{"formula": "In3Ga3As4Sb2", "sg": "Pmm2", "case": "neutral missing In atom (v_In) (site 2 of 3), 24-atom supercell", "xc": "HSE06 hybrid DFT", "computed maximum gap around the Fermi energy [eV]": 0.224, "computed ε(lowest unoccupied) − ε(highest occupied) [eV]": 0.000}
{"formula": "HfOsAs(10-10)", "sg": "P-62m", "case": "d_slab = 5.6 Å", "xc": "MACE-MPA-0 (machine-learned potential)", "E_surf [J/m²]": 1.87}